amorphous InGaZnO_x (In/Ga/Zn molar ratio 1/3/2), In atom (neighbours O at 2.09, 2.10, 2.16, 2.19 and 2.23 Å; nearest metal Ga at 3.16 Å; 2.49 Å from the defect) at an O vacancy (charge +1; the missing O was bonded to 3 In and 1 Ga; nearest metals Ga at 1.8 Å, In at 2.4 Å, In at 2.5 Å, In at 2.6 Å and Zn at 3.0 Å) by r2SCAN (remark: a learned potential made the glass; this form is never the stable one in HSE06) -> s-projected atomic spin population (PAW sphere) 0.003 electrons, p spin population ρp inside the atom's PAW sphere 0.001 electrons, d component of the site-projected spin magnetisation (PAW sphere) 0.002 electrons